Computed values

DFT (r2SCAN) predicts that NiPd8Be7 (Pm-3m, cubic) has a density of 8.89 g/cm³, a cohesive energy of 4.49 eV/atom and a states at Fermi level of 0.313 per eV per atom.

DFT (r2SCAN) predicts that Sc7Ni3P3S5 (R3m, rhombohedral) has a density of 4.06 g/cm³, an energy above competing phases of 124 meV/atom, a cohesive energy of 5.34 eV/atom and a states at Fermi level of 0.28 per eV per atom.

DFT (r2SCAN) gives LiSrP (P63/mmc, hexagonal) a density of 3.13 g/cm³ and a cohesive energy of 3.41 eV/atom.

DFT (r2SCAN) gives K3Ir2O6F3 (R-3c, rhombohedral) a density of 5.03 g/cm³ and a cohesive energy of 4.07 eV/atom.